Within PBEsol (partly with r2SCAN force constants) + T-matrix and Boltzmann transport, an O_i center in beta-Si3N4 (neutral defect, directionally averaged) (remark: the same calculation in r2SCAN missed its lab check; this method makes the pure crystal's conductivity far too high; a defect's relative effect may be much too large) is found to have a defect concentration n_d that lowers κ_L by 10% at room temperature of 1.5e+19 cm⁻³ and a defect concentration n_d that lowers κ_L by 50% at room temperature of 2.8e+20 cm⁻³. A Gd_Ga center in zinc-blende GaAs (uncharged) was studied in r2SCAN + T-matrix and Boltzmann transport (remark: this method missed its lab check), where its defect concentration n_d that lowers κ_L by 10% at room temperature equals 2.7e+18 cm⁻³ and its defect concentration n_d that lowers κ_L by 50% at room temperature equals 7.4e+19 cm⁻³. A B_N center in wurtzite AlN (charge state +4, off-site B (interstitial–vacancy-like), free-carrier scattering neglected, directionally averaged) was studied in r2SCAN + T-matrix and Boltzmann transport (remark: this method missed its lab check on dopants that give free carriers; the defect's scattering is probably a little low), where its defect concentration n_d that lowers κ_L by 10% at room temperature equals 2.5e+18 cm⁻³ and its defect concentration n_d that lowers κ_L by 50% at room temperature equals 3.4e+19 cm⁻³. A Br_O center in magnesium oxide MgO (#225) (charge state +1, free-carrier scattering neglected) was studied in r2SCAN + T-matrix and Boltzmann transport (remark: this method missed its lab check on dopants that give free carriers; the defect's scattering is probably a little low), where its defect concentration n_d that lowers κ_L by 10% at room temperature equals 1.9e+19 cm⁻³ and its defect concentration n_d that lowers κ_L by 50% at room temperature equals 3.3e+20 cm⁻³. A Mg_In center in bixbyite In2O3 (#206) (C2 site of the In sublattice, net charge +1, ignoring scattering by free electrons and holes) was studied in PBEsol (partly with r2SCAN force constants) + T-matrix and Boltzmann transport (remark: the same calculation in r2SCAN missed its lab check on dopants that give free carriers; the defect's scattering is probably a little low), where its defect concentration n_d that lowers κ_L by 10% at room temperature equals 6.3e+19 cm⁻³. Within PBEsol (partly with r2SCAN force constants) + T-matrix and Boltzmann transport, Be on Ge's site in zinc-blende GeSi (F-43m) (ordered model, charge -2, no free-carrier scattering) (remark: the same calculation in r2SCAN missed its lab check on dopants that give free carriers; from a small supercell, whose images affect the defect strongly; the real, disordered material conducts heat much less well) is found to have a defect concentration n_d that lowers κ_L by 10% at room temperature of 1.5e+19 cm⁻³ and a defect concentration n_d that lowers κ_L by 50% at room temperature of 2e+20 cm⁻³. A vacancy on O's site in alpha-Al2O3 (R-3c) (neutral, averaged over directions) was studied in HSE06 (partly with r2SCAN force constants) + T-matrix and Boltzmann transport (remark: the same calculation in r2SCAN missed its lab check; a lower structure may have been missed; this charge state may not be the stable one), where its defect concentration n_d that lowers κ_L by 10% at room temperature equals 1e+20 cm⁻³. Within r2SCAN + T-matrix and Boltzmann transport, a Sn_Zn center in zinc-blende ZnSe (#216) (charge state +2, free-carrier scattering neglected) (remark: this method missed its lab check on dopants that give free carriers; the defect's scattering is probably a little low; the change in the bonds probably reaches beyond the atoms calculated) is found to have a defect concentration n_d that lowers κ_L by 10% at room temperature of 3.9e+19 cm⁻³ and a defect concentration n_d that lowers κ_L by 50% at room temperature of 6e+20 cm⁻³. Within r2SCAN + T-matrix and Boltzmann transport, an Y_Si center in 3C-SiC (charge state -1, free-carrier scattering neglected) (remark: this method missed its lab check on dopants that give free carriers; the defect's scattering is probably a little low; may not be converged in the phonon mesh) is found to have a defect concentration n_d that lowers κ_L by 10% at room temperature of 1.7e+18 cm⁻³ and a defect concentration n_d that lowers κ_L by 50% at room temperature of 5.2e+19 cm⁻³. N on O's site in monoclinic ZrO2 (P21/c) (threefold O site, charge -1, no free-carrier scattering, averaged over directions) was studied in PBEsol (partly with r2SCAN force constants) + T-matrix and Boltzmann transport (remark: the same calculation in r2SCAN missed its lab check on dopants that give free carriers; the defect's scattering is probably a little low; the host's anharmonic force constants fit less well than usual), where its defect concentration n_d that lowers κ_L by 10% at room temperature equals 5.8e+20 cm⁻³. A Zn_i center in zinc-blende AlAs (charge state +2, free-carrier scattering neglected) was studied in PBEsol (partly with r2SCAN force constants) + T-matrix and Boltzmann transport (remark: the same calculation in r2SCAN missed its lab check on dopants that give free carriers; the defect's scattering is probably a little low), where its defect concentration n_d that lowers κ_L by 10% at room temperature equals 6e+18 cm⁻³ and its defect concentration n_d that lowers κ_L by 50% at room temperature equals 8.1e+19 cm⁻³. Within HSE06 (partly with r2SCAN force constants) + T-matrix and Boltzmann transport, a Si_Al center in cubic AlP (charge state +1, free-carrier scattering neglected) (remark: the same calculation in r2SCAN missed its lab check on dopants that give free carriers; the defect's scattering is probably a little low) is found to have a defect concentration n_d that lowers κ_L by 10% at room temperature of 5.4e+19 cm⁻³. Interstitial Cu in zinc-blende InP (F-43m) (charge +1, no free-carrier scattering) was studied in PBEsol (partly with r2SCAN force constants) + T-matrix and Boltzmann transport (remark: the same calculation in r2SCAN missed its lab check on dopants that give free carriers; the defect's scattering is probably a little low; rough, as an atom is too loosely held to be harmonic), where its defect concentration n_d that lowers κ_L by 10% at room temperature equals 3.9e+18 cm⁻³ and its defect concentration n_d that lowers κ_L by 50% at room temperature equals 5.9e+19 cm⁻³. Within HSE06 (partly with r2SCAN force constants) + T-matrix and Boltzmann transport, the Ga vacancy in wurtzite GaN (direction-averaged, defect charge -3, carrier-phonon scattering not included) (remark: the same calculation in r2SCAN missed its lab check on dopants that give free carriers; the defect's scattering is probably a little low; a lower structure may have been missed; this charge state may not be the stable one) is found to have a defect concentration n_d that lowers κ_L by 10% at room temperature of 4.1e+18 cm⁻³ and a defect concentration n_d that lowers κ_L by 50% at room temperature of 5.4e+19 cm⁻³. An As_B center in zinc-blende BP (#216) (net charge: +1, unpaired electrons: 1, free-carrier scattering omitted) was studied in PBEsol (partly with r2SCAN force constants) + T-matrix and Boltzmann transport (remark: the same calculation in r2SCAN missed its lab check on dopants that give free carriers; leaves out scattering by the defect's spin or reorientation; from a small supercell, whose images affect the defect strongly), where its defect concentration n_d that lowers κ_L by 10% at room temperature equals 1.1e+18 cm⁻³ and its defect concentration n_d that lowers κ_L by 50% at room temperature equals 2.9e+19 cm⁻³. An As_In center in zinc indium gallium oxide ZnInGaO4 (#160) (ordered structure, charge state +2, phonon-carrier scattering neglected, directionally averaged) was studied in r2SCAN + T-matrix and Boltzmann transport (remark: this method missed its lab check on dopants that give free carriers; the defect's scattering is probably a little low; the real, disordered material conducts heat much less well), where its defect concentration n_d that lowers κ_L by 10% at room temperature equals 6.5e+19 cm⁻³. A Zn_In center in zinc-blende InAs (charge state -1, free-carrier scattering neglected) was studied in r2SCAN + T-matrix and Boltzmann transport (remark: this method missed its lab check on dopants that give free carriers; the defect's scattering is probably a little low; the change in the bonds probably reaches beyond the atoms calculated; the host's gap nearly or wholly closes in this functional), where its defect concentration n_d that lowers κ_L by 10% at room temperature equals 5.6e+19 cm⁻³ and its defect concentration n_d that lowers κ_L by 50% at room temperature equals 1e+21 cm⁻³. An In_Ge center in argutite (GeO2) (direction-averaged, defect charge -1, carrier-phonon scattering not included) was studied in r2SCAN + T-matrix and Boltzmann transport (remark: this method missed its lab check on dopants that give free carriers; the defect's scattering is probably a little low), where its defect concentration n_d that lowers κ_L by 10% at room temperature equals 3.2e+19 cm⁻³ and its defect concentration n_d that lowers κ_L by 50% at room temperature equals 5.9e+20 cm⁻³. Interstitial Fe in cubic BAs (F-43m) (neutral, 2 unpaired electrons) was studied in PBEsol (partly with r2SCAN force constants) + T-matrix and Boltzmann transport (remark: the same calculation in r2SCAN missed its lab check; leaves out scattering by the defect's spin or reorientation; from a small supercell, whose images affect the defect strongly), where its defect concentration n_d that lowers κ_L by 10% at room temperature equals 4.5e+17 cm⁻³ and its defect concentration n_d that lowers κ_L by 50% at room temperature equals 5e+18 cm⁻³. An As_O center in wurtzite BeO (direction-averaged, defect charge -1, carrier-phonon scattering not included) was studied in r2SCAN + T-matrix and Boltzmann transport (remark: this method missed its lab check on dopants that give free carriers; the defect's scattering is probably a little low; the change in the bonds probably reaches beyond the atoms calculated), where its defect concentration n_d that lowers κ_L by 10% at room temperature equals 4.7e+18 cm⁻³ and its defect concentration n_d that lowers κ_L by 50% at room temperature equals 5.4e+19 cm⁻³. Within HSE06 (partly with r2SCAN force constants) + T-matrix and Boltzmann transport, an Au_C center in C (#227) (charge-neutral, N↑ − N↓ = 3) (remark: the same calculation in r2SCAN missed its lab check; leaves out scattering by the defect's spin or reorientation; from a small supercell, whose images affect the defect strongly) is found to have a defect concentration n_d that lowers κ_L by 10% at room temperature of 1.3e+18 cm⁻³ and a defect concentration n_d that lowers κ_L by 50% at room temperature of 1.7e+19 cm⁻³. Within r2SCAN + T-matrix and Boltzmann transport, a Nb_Ga center in β-Ga2O3 (#12) (defect of charge +2 on the octahedral gallium site, ignoring scattering by free electrons and holes, mean over crystal directions) (remark: this method missed its lab check on dopants that give free carriers; the defect's scattering is probably a little low) is found to have a defect concentration n_d that lowers κ_L by 10% at room temperature of 4.2e+19 cm⁻³ and a defect concentration n_d that lowers κ_L by 50% at room temperature of 7.5e+20 cm⁻³. A Be_Si center in c-Si (charge state -2, free-carrier scattering neglected) was studied in r2SCAN + T-matrix and Boltzmann transport (remark: this method missed its lab check on dopants that give free carriers), where its defect concentration n_d that lowers κ_L by 10% at room temperature equals 4.4e+19 cm⁻³ and its defect concentration n_d that lowers κ_L by 50% at room temperature equals 6.2e+20 cm⁻³. A Zn_i center in BN (#216) (charge state +2, free-carrier scattering neglected) was studied in PBEsol (partly with r2SCAN force constants) + T-matrix and Boltzmann transport (remark: the same calculation in r2SCAN missed its lab check on dopants that give free carriers; the defect's scattering is probably a little low; from a small supercell, whose images affect the defect strongly), where its defect concentration n_d that lowers κ_L by 10% at room temperature equals 2.2e+18 cm⁻³ and its defect concentration n_d that lowers κ_L by 50% at room temperature equals 3.4e+19 cm⁻³.